DFT results

## S in place of one Nb atom 2.2 Å below the Nb(110) surface
RPBE on rescaled rev-vdW-DF2 geometries results
remark: the same calculation in rev-vdW-DF2 missed its lab check on pure metals; a whole plane shifted sideways, so it may depend on the slab's size
substitution energy (S taken from gaseous H2S minus H2, Nb returned to solid Nb): 0.11 eV
segregation energy (from the like site 4.6 Å deep, negative if this site is favored): 0.03 eV

## C in place of one Ru atom 2.3 Å below the stepped Ru(10-15) surface, C relaxes off the site
rev-vdW-DF2 results
remark: this method missed its lab check on pure metals
substitution energy (C taken from gaseous CH4 minus 2 H2, Ru returned to solid Ru): 2.98 eV
segregation energy (from the like site 3.9 Å deep, negative if this site is favored): -1.30 eV

## one O atom replacing one Si atom 0.5 Å under the Si-terminated (112) face of WSi2 in its tetragonal form, O does not stay on-site when relaxed
BEEF-vdW on rescaled rev-vdW-DF2 geometries results
remark: the same calculation in rev-vdW-DF2 missed its lab check on pure metals
substitution energy (O taken from gaseous H2O minus H2, Si returned to solid Si): 0.03 eV
segregation energy (from the like site 4.4 Å deep, negative if this site is favored): -3.55 eV

## S in place of one Ni atom in the top plane of the ferromagnetic Ni(111) surface
rev-vdW-DF2 results
remark: this method missed its lab check on pure metals
substitution energy (S taken from gaseous H2S minus H2, Ni returned to ferromagnetic solid Ni): -1.18 eV
segregation energy (from the like site 4.0 Å deep, negative if this site is favored): -1.47 eV

## substitutional N at a lattice site 0.7 Å below the stepped Mo(321) surface, N does not stay on-site when relaxed
r²SCAN+rVV10 on rescaled rev-vdW-DF2 geometries results
remark: the same calculation in rev-vdW-DF2 missed its lab check on pure metals; metastable, as the impurity lies lower away from the site
substitution energy (N taken from gaseous NH3 minus 3/2 H2, Mo returned to solid Mo): 0.60 eV
segregation energy (from the like site 4.0 Å deep, negative if this site is favored): -2.01 eV

## C-substituted Rh(111) (one host atom replaced in the top layer), C does not stay on-site when relaxed
BEEF-vdW on rescaled rev-vdW-DF2 geometries results
remark: the same calculation in rev-vdW-DF2 missed its lab check on pure metals; metastable, as the impurity lies lower away from the site
substitution energy (C taken from gaseous CH4 minus 2 H2, Rh returned to solid Rh): 2.70 eV
segregation energy (from the like site 4.3 Å deep, negative if this site is favored): -0.93 eV

## Sn in place of one Pt atom 4.0 Å below the Si-terminated PtSi(011) surface, axes b < a < c
BEEF-vdW on rescaled rev-vdW-DF2 geometries results
remark: the same calculation in rev-vdW-DF2 missed its lab check on pure metals; metastable, as a structure with a displaced host atom lies lower
substitution energy (Sn taken from solid α-Sn, Pt returned to solid Pt): 3.75 eV

## Ag-substituted Pd(100) (one host atom replaced in the top layer)
RPBE on rescaled rev-vdW-DF2 geometries results
remark: the same calculation in rev-vdW-DF2 missed its lab check on pure metals
substitution energy (Ag taken from solid Ag, Pd returned to solid Pd): -0.37 eV
segregation energy (from the like site 3.9 Å deep, negative if this site is favored): -0.36 eV

## As in place of one Pt atom 2.3 Å below the Pt(111) surface
r²SCAN+rVV10 on rescaled rev-vdW-DF2 geometries results
remark: the same calculation in rev-vdW-DF2 missed its lab check on pure metals
substitution energy (As taken from gaseous AsH3 minus 3/2 H2, Pt returned to solid Pt): -1.07 eV
segregation energy (from the like site 4.6 Å deep, negative if this site is favored): -0.44 eV

## Ru atom occupying an W site in amorphous W39Si23N38, site-averaged
PBEsol on r²SCAN geometries results
remark: not checked against measurements; a learned potential made the glass
substitution energy (against bulk Ru and bulk W): -0.09 eV

## single W_Al defect 4.0 Å beneath the Al-terminated Al3Ta(110) surface
r²SCAN+rVV10 on rescaled rev-vdW-DF2 geometries results
remark: the same calculation in rev-vdW-DF2 missed its lab check on pure metals
substitution energy (W taken from solid W, Al returned to solid Al): 1.79 eV

## CoAl(110) slab with one In atom substituted at the Co site 0.2 Å below its Al/Co-terminated surface, In does not stay on-site when relaxed
RPBE on rescaled rev-vdW-DF2 geometries results
remark: the same calculation in rev-vdW-DF2 missed its lab check on pure metals
substitution energy (In taken from gaseous InH3 minus 3/2 H2, Co returned to ferromagnetic solid Co): -1.77 eV
segregation energy (from the like site 4.1 Å deep, negative if this site is favored): -3.60 eV

## Ru-substituted Ta(110) (one host atom replaced in the top layer)
RPBE on rescaled rev-vdW-DF2 geometries results
remark: the same calculation in rev-vdW-DF2 missed its lab check on pure metals
substitution energy (Ru taken from solid Ru, Ta returned to solid Ta): -1.03 eV
segregation energy (from the like site 4.6 Å deep, negative if this site is favored): 0.11 eV

## Ir(211) (stepped surface) with S on one top-plane Ir site, S does not stay on-site when relaxed
BEEF-vdW on rescaled rev-vdW-DF2 geometries results
remark: the same calculation in rev-vdW-DF2 missed its lab check on pure metals
substitution energy (S taken from gaseous H2S minus H2, Ir returned to solid Ir): -1.54 eV
segregation energy (from the like site 4.6 Å deep, negative if this site is favored): -4.10 eV

## Si antisite (Ni site, 0.3 Å below the surface) in Ni/Si-terminated NiSi(111), cell edges b₀ < a₀ < c₀
RPBE on rescaled rev-vdW-DF2 geometries results
remark: the same calculation in rev-vdW-DF2 missed its lab check on pure metals
substitution energy (Si taken from solid Si, Ni returned to ferromagnetic solid Ni): 1.18 eV
segregation energy (from the like site 4.0 Å deep, negative if this site is favored): -1.09 eV

## Si-terminated IrSi(011) with one Ir atom 0.6 Å below the surface replaced by Zn, cell edges b₀ < a₀ < c₀
r²SCAN+rVV10 on rescaled rev-vdW-DF2 geometries results
remark: the same calculation in rev-vdW-DF2 missed its lab check on pure metals
substitution energy (Zn taken from solid Zn, Ir returned to solid Ir): 0.80 eV

## Ag in place of one Si atom in the top plane of the Si-terminated MnP-type RhSi(011) surface, cell edges b₀ < a₀ < c₀
rev-vdW-DF2 results
remark: this method missed its lab check on pure metals
substitution energy (Ag taken from solid Ag, Si returned to solid Si): 1.72 eV
segregation energy (from the like site 4.2 Å deep, negative if this site is favored): -1.70 eV

## Pt-substituted Cu(111) (one host atom replaced in the top layer)
BEEF-vdW on rescaled rev-vdW-DF2 geometries results
remark: the same calculation in rev-vdW-DF2 missed its lab check on pure metals
substitution energy (Pt taken from solid Pt, Cu returned to solid Cu): -0.63 eV
segregation energy (from the like site 4.1 Å deep, negative if this site is favored): -0.02 eV

## Zn_Ti point defect 1.3 Å beneath the Al-terminated (110) surface of γ-TiAl, indices given with respect to the four-atom unit cell
RPBE on rescaled rev-vdW-DF2 geometries results
remark: the same calculation in rev-vdW-DF2 missed its lab check on pure metals
substitution energy (Zn taken from solid Zn, Ti returned to solid Ti): 0.32 eV
segregation energy (from the like site 4.2 Å deep, negative if this site is favored): -0.04 eV

## C in place of one Si atom in the top plane of the Si/Ti-terminated C54-TiSi2(131) surface, c > b > a cell setting, C does not stay on the site when relaxed
r²SCAN+rVV10 on rescaled rev-vdW-DF2 geometries results
remark: the same calculation in rev-vdW-DF2 missed its lab check on pure metals
substitution energy (C taken from gaseous CH4 minus 2 H2, Si returned to solid Si): 3.01 eV
segregation energy (from the like site 4.6 Å deep, negative if this site is favored): -1.24 eV

## one Cu atom replacing one Si atom 2.5 Å under the Si-terminated (112) face of MoSi2 in its tetragonal form
BEEF-vdW on rescaled rev-vdW-DF2 geometries results
remark: the same calculation in rev-vdW-DF2 missed its lab check on pure metals
substitution energy (Cu taken from solid Cu, Si returned to solid Si): 1.44 eV
segregation energy (from the like site 4.4 Å deep, negative if this site is favored): -0.33 eV

## substitutional W at a top-layer Al site of the Al/Rh-terminated RhAl(110) surface
rev-vdW-DF2 results
remark: this method missed its lab check on pure metals
substitution energy (W taken from solid W, Al returned to solid Al): 3.04 eV
segregation energy (from the like site 4.3 Å deep, negative if this site is favored): -0.28 eV

## W in place of one Ti atom 0.2 Å below the TiN(100) surface
rev-vdW-DF2 results
remark: this method missed its lab check on pure metals
substitution energy (W taken from solid W, Ti returned to solid Ti): 3.34 eV
segregation energy (from the like site 4.2 Å deep, negative if this site is favored): -0.22 eV

## Ru in place of one Si atom 4.2 Å below the Ru/Si-terminated CsCl-type RuSi(110) surface
r²SCAN+rVV10 on rescaled rev-vdW-DF2 geometries results
remark: the same calculation in rev-vdW-DF2 missed its lab check on pure metals
substitution energy (Ru taken from solid Ru, Si returned to solid Si): 3.09 eV